Simulation summary

trigonal SnZn2AuY2 [P3m1, No. 156] by DFT-r2SCAN => bulk modulus 80 GPa
trigonal Mo2VScC4 [P-3m1, No. 164] by DFT-r2SCAN => energy of formation -0.4 eV per atom